Q: What does rev-vdW-DF2 give for tetragonal VHg2 (space group I4/mmm)?
A: The N(E) within ~0.4 eV of EF is 0.772 states/eV per atom and the largest atomic spin magnetic moment is 0.266 μB.